First-principles data

| crystal | space group | system | theory | remark | calculated band gap [eV] | expt. |
|---|---|---|---|---|---|---|
| CdSnTe4Zn2 | No. 82 | - | HSE | - | 0.91 | - |
| calcium tungstate | No. 13 | +1.6% biaxial strain in the (100) plane, other dimensions held | HSE | - | 4.93 | - |
| zinc-blende cadmium sulphide | No. 216 | -1% uniaxial strain along [001] | LDA | - | 0.83 | unstrained CdS (zincblende, F-43m): band gap 2.4 eV (300 K, direct) |
| ordered Rb2S0.5Se0.5 | No. 123 | +1% biaxial strain in the (001) plane, other dimensions held | HSE03+SOC | - | 2.46 | - |
| Cd2MgSe4Zn | No. 111 | - | r²SCAN | - | 1.68 | - |
| SrPbHf2S5O | Imm2 | - | HSE | - | 1.54 | - |
| CoInMn2 | No. 216 | - | PBEsol+DMFT | not the ground state | 0.00 | - |
| NTi2Zn | No. 12 | - | HISS | - | 0.00 | - |